DFT results

Calculations on ordered GaP0.25As0.75 (space group #215) with SOGGA yield a volume of 21.8 Å³/atom.